{"compound": "Zr3NO", "space_group": "R-3", "system": "(0001)-oriented surface, 5.2 Å thick", "method": "HISS", "work function [eV]": 4.5}
{"compound": "Sc-Pt-Cu-Al compound Sc4PtCu2Al", "space_group": "R-3m", "system": "(11-20)-oriented surface, 11.5 Å thick", "method": "LDA", "work function [eV]": 3.4}
{"compound": "Y3GaSi3 (yttrium gallium silicide)", "space_group": "Imm2", "system": "(100)-oriented surface, 9.7 Å thick", "method": "WC", "work function [eV]": 3.8}
{"compound": "CaIr2GaSi (calcium iridium gallium silicide)", "space_group": "P4/nmm", "system": "(100)-oriented surface, 8.2 Å thick", "method": "SCAN+rVV10", "work function [eV]": 4.3}
{"compound": "Hf2ZrTiN4", "space_group": "P3m1", "system": "(11-20) surface, 4.6 Å film", "method": "PBEsol", "work function [eV]": 3.7}
{"compound": "IrRhGe4 (iridium rhodium germanide)", "space_group": "I41/amd", "system": "(100)-oriented surface, 8.3 Å thick", "method": "r2SCAN+SOC", "work function [eV]": 4.7}
{"compound": "Au-Ag compound AuAg5", "space_group": "P4/mmm", "system": "(110)-oriented surface, 6.1 Å thick", "method": "HSE06", "remark": "doubtful", "work function [eV]": 4.3}
{"compound": "AlSnS2 (aluminum tin sulfide)", "space_group": "I4/mcm", "system": "(100)-oriented surface, 7.8 Å thick", "method": "r2SCAN+SOC", "work function [eV]": 3.8}
{"compound": "In2Sb2Se3Te3", "space_group": "P1", "system": "sheet, 1 layer", "method": "HSE06+D3(BJ)", "remark": "doubtful", "work function [eV]": 5.6}
{"compound": "TaNiGe (tantalum nickel germanide)", "space_group": "Pnma", "system": "(001)-oriented surface, 7.1 Å thick", "method": "HSEsol", "work function [eV]": 4.4}
{"compound": "SnCd2S2Se", "space_group": "P3m1", "system": "(11-20)-oriented surface, 5.9 Å thick", "method": "r2SCAN+D3(BJ)", "work function [eV]": 4.4}
{"compound": "Sc5ZrN6 (scandium zirconium nitride)", "space_group": "C2/m", "system": "(010)-oriented surface, 4.8 Å thick", "method": "LDA", "work function [eV]": 3.1}
{"compound": "Mg3RhAl3Si2", "space_group": "P-62m", "system": "(10-10) surface, 17.4 Å film", "method": "optB88-vdW", "work function [eV]": 4.3}
{"compound": "Nb", "system": "(111) film, about 11 Å thick, with W for the outermost Nb", "method": "r2SCAN", "work function [eV]": 5.1}
{"compound": "Ta-Ru-Co-Zn compound TaRuCoZn", "space_group": "F-43m", "system": "(110)-oriented surface, 8.5 Å thick", "method": "r2SCAN+rVV10", "work function [eV]": 4.7}
{"compound": "RuRhAlSi (ruthenium rhodium aluminum silicide)", "space_group": "F-43m", "system": "(110)-oriented surface, 8.3 Å thick", "method": "PBEsol", "work function [eV]": 5.0}